At the PET-OMat-S (machine-learned potential) level, lanthanum cobalt palladium carbide (La2CoPdC) [P4/mmm, tetragonal] shows an elastic stiffness c44 of 12.41 GPa and a Hill-averaged Poisson ratio of 0.349.
According to PET-OMat-S (machine-learned potential), Lu2Ni2Sn intermetallic [P4/mbm, tetragonal] has an elastic stiffness c44 of 58.74 GPa, a Γ-point frequency of the computational cell's topmost phonon branch of 193.3 cm^-1, a Hill-averaged Poisson ratio of 0.290, a speed of sound (longitudinal, polycrystalline) of 3.855 km s⁻¹, a S-wave velocity of the polycrystalline material of 2.098 km s⁻¹ and a Θ_D (elastic) of 262.5 K.
According to PET-MAD-S 1.6 (machine-learned potential), rubidium silver lithium telluride (Rb2AgLiTe2) [P-4m2, tetragonal] has an elastic stiffness c44 of 9.69 GPa, a Hill-averaged Poisson ratio of 0.279, a speed of sound (longitudinal, polycrystalline) of 2.870 km s⁻¹, a S-wave velocity of the polycrystalline material of 1.589 km s⁻¹ and a Θ_D (elastic) of 165.2 K.
According to EAM (force field), W2Al5 intermetallic [P4/mbm, tetragonal] has an elastic stiffness c44 of 27.92 GPa, a Hill-averaged Poisson ratio of 0.340, a speed of sound (longitudinal, polycrystalline) of 4.446 km s⁻¹, a S-wave velocity of the polycrystalline material of 2.188 km s⁻¹ and a Θ_D (elastic) of 274.0 K.